Simulation summary

formula; symmetry; system; experiment; functional; remark; result
WCoPt2; I4/mmm; spins alternating (110) planes; -; SOGGA11; doubtful: the average over energy may be far from the value at the Fermi level itself, and can even change the other way; electronic density of states near the Fermi level (within about 0.4 eV) 1.081 states/eV per atom
Ta₂WS₂Te₄; P3m1; -; -; rev-vdW-DF2; -; electronic density of states near the Fermi level (within about 0.2 eV) 0.979 states/eV per atom
orthorhombic KCN; Pmmn; -; -; r2SCAN meta-GGA; -; "polycrystalline shear modulus in the Voigt-Reuss-Hill approximation 6.22 GPa; E_VRH 16.69 GPa; isotropic Poisson ratio (VRH) 0.341; longitudinal acoustic velocity (polycrystalline average) 4.020 km s⁻¹; polycrystalline shear wave velocity 1.974 km s⁻¹"
YTiGe; I4/mmm; -; -; DFT (PBEsol); -; E_form -0.7 eV atom⁻¹
RbAsCl4; C2; -; -; DFT (PBEsol); -; θ_D from elastic constants 86.33 K
Al₃CuPtNi; Pmm2; at 7.5 GPa; -; HSE06 hybrid DFT; -; electronic density of states near the Fermi level (within about 0.2 eV) 0.265 states/eV per atom
CuNiCoZr; Pmmm; on the lattice of TiCoNiCu; -; r2SCAN meta-GGA; -; incompressibility 289 GPa
CdZn4O5; Immm; +1.5% uniaxial strain along [010]; -; DFT (PBEsol); doubtful: the gap is so narrow that the bands may be inverted; m_h* (harmonic average over directions) 1.052 mₑ
Co₂B; Fddd; spins ferromagnetic; Co2B (I4/mcm): band gap = 0 eV (a metal, no gap); r2SCAN meta-GGA; -; calculated band gap 0.0 eV
CoLaGe₆; P4/mmm; -; -; PET-OMat-S (machine-learned potential); without LO-TO splitting; highest optical phonon frequency at Γ 214 cm-1
Ge₂H₆O₂S; Cmcm; -; -; HSE06+D3; -; "calculated minimum direct band gap 4.352 eV; m_h* (harmonic average over directions) 1.564 mₑ"
Pb₂BaTe₃; P3̄m1; +0.5% biaxial strain in the (0001) plane; -; HSE06 hybrid DFT; -; "length of lattice vector a 4.752 Å; unit-cell parameter c 11.54 Å; density ρ 6.874 g/cm3; average nearest-neighbor distance ⟨d_NN⟩ 3.324 Å; min. Pb–1NN distance 3.296 Å; d_max from Pb to its first coordination shell 3.297 Å"
AlGa₃In₂As₆; C2; C2 order with 36% unlike pairs; -; PET-OMat-S (machine-learned potential); -; V/N 26 A^3/atom
MnLa₂CdO₆; R3̄; -; -; r2SCAN+rVV10; -; net magnetic moment μ 0.3 Bohr magnetons per atom
TaZrScO₆; P4₂nm; +1.5% shear strain between [001] and [110]; -; DD-RSH-CAM; -; calculated minimum direct band gap 5.985 eV
PbSnFe; Ima2; spins alternating (110) planes; -; HSE06 hybrid DFT; doubtful: the cell isn't fully relaxed; "electronic density of states near the Fermi level (within about 0.4 eV) 0.481 states/eV per atom; max. atomic spin moment m_s 3.257 μ_B; energy difference E − E(FM start) 227.2 meV per Fe atom"